Computed values

Calculations on rhombohedral MgB9N in R-3m, #166 with r2SCAN+SOC yield an undoped Seebeck coefficient at 900 K of -299 uV/K.
With r2SCAN+U, we obtain for V2O3F in Imma a mean V on-site force constant of 355 N/m, a mean O on-site force constant of 212 N/m and a mean F on-site force constant of 128 N/m.
With r2SCAN+SOC, we obtain for holes in Sr3Ca3As4P2 in P-62m (remark: The undoped crystal's own electrons and holes change the coefficient by 10 μV/K or more up to 10¹⁹ per cm³ at 600 K and up to 10²⁰ at 900 K, and the second set's often at heavier doping and lower temperature too. Those values, of which some even have their sign reversed, hang on the gap, and on giving electrons and holes the same relaxation time. r2SCAN usually makes a gap too narrow. HSE06 gives these bands a gap of 0.65 eV) a thermopower S with 1e+18 carriers/cm³ at 300 K of 420 uV/K, a thermopower S with 1e+19 carriers/cm³ at 300 K of 230 uV/K, a thermopower S with 1e+20 carriers/cm³ at 300 K of 92 uV/K and a thermopower S with 1e+21 carriers/cm³ at 300 K of 31 uV/K.
Calculations on Ba3Fe2WO9 in P63mc with r2SCAN+U (remark: without LO-TO splitting) yield a highest-frequency Γ mode without LO–TO splitting of 805 cm⁻¹.
With r2SCAN, we obtain for CaAg2Ge2 in I4/mmm a temperature coefficient of resistivity at 300 K of 0.35 % per K, a ρ(77 K) of 2.1 micro-ohm cm, a lowest 8 nm nanowire resistivity among the three axes at 300 K of 22 micro-ohm cm, a current-weighted average electron MFP ⟨ℓ⟩ at 300 K of 14 nm, a Drude scattering time τ at 300 K of 14 fs and an electronic heat conductivity λ_e at 300 K by the Wiedemann–Franz–Lorenz law of 63 W/m-K.
With HSE06+SOC, we obtain for electron carriers in monoclinic CaP2N4 in Cc, #9 a thermopower S with 1e+18 carriers/cm³ at 900 K of -750 uV/K, a thermopower S with 1e+19 carriers/cm³ at 900 K of -552 uV/K, a thermopower S with 1e+20 carriers/cm³ at 900 K of -358 uV/K and a thermopower S with 1e+21 carriers/cm³ at 900 K of -180 uV/K.
With r2SCAN+rVV10, we obtain for orthorhombic AuLaTe2 in Pbcm, #57 (at T = 300 K) a median heat-carrier MFP of 15 nm, a thermal-conductivity-weighted median phonon group velocity of 1.3 km/s and a median lifetime of heat-carrying phonons of 13 ps.
With r2SCAN, we obtain for TmAcW2N6 in C2/c a temperature coefficient of the valence band edge at 300 K (fixed lattice) of 0.18 meV/K, a zero-point renormalization of the valence band maximum at fixed lattice parameters of 108 meV and a VB edge energy shift ΔE_v at 300 K excluding lattice expansion of 142 meV.
With r2SCAN+U, we obtain for SrFeIrO6 in P312 a shortest Ir–O bond length of 1.92 Å, a shortest Fe–O bond length of 1.95 Å and a shortest Sr–O bond length of 2.51 Å.
With r2SCAN and r2SCAN+rVV10, we obtain for tetragonal AlAgGeSe4 in I-4, #82 a static ε_r of 9.0.
Calculations on Tl2SrO4 in Pnma (at 300 K) with r2SCAN yield a 3rd-order/2nd-order force ratio in percent for thermal displacements with classical statistics of 19, a percentage share of four-phonon interactions in the scattering of heat-conducting phonons of 8 and a percent of lattice heat conduction due to interband phonon tunneling of 18.
With r2SCAN+SOC, we obtain for p-type carriers in tetragonal ordered Mg0.5Zn0.5Te in P-4m2, #115 a maximum PF/τ at 300 K of 6.9 ×10¹⁰ W/(m K² s), a maximum PF/τ at 600 K of 20 ×10¹⁰ W/(m K² s) and a maximum PF/τ at 900 K of 38 ×10¹⁰ W/(m K² s).